Simulation summary

DFT-r2SCAN predicts that S substituting for Ni at the coincidence interface of NiAl(110) with Ta-terminated WC-type TaN(0001) (minimum-energy site, areal solute density 1/1.51 nm⁻², commensurate 13:20 surface cells, θ = 16.1°, ε(TaN) = 1.5%, -0.6%) (remark: an idealized interface, with no sites tried inside the TaN) has a nearest Ni neighbour distance from the S solute of 2.16 angstrom, a nearest Al neighbour distance from the S solute of 2.28 angstrom, a nearest Ta neighbour distance from the S solute of 2.36 angstrom, a Bader charge on the S solute atom of -1.57 e and an atomic volume of the S solute (Voronoi) of 13.6 Å3. DFT-r2SCAN predicts that S substituting for Al at the coincidence interface of NiAl(110) with Ru(0001) (most stable site, one solute atom per 0.93 nm², matched at 8:15 surface cells, rotated by 30°, Ru strained by -0.2% and -2.2%) (remark: an idealized interface, with no sites tried inside the Ru) has a nearest Ni neighbour distance from the S solute of 2.22 angstrom, a nearest Ru neighbour distance from the S solute of 2.34 angstrom, a nearest Al neighbour distance from the S solute of 2.65 angstrom, a Bader charge on the S solute atom of -0.74 e and an atomic volume of the S solute (Voronoi) of 11.8 Å3.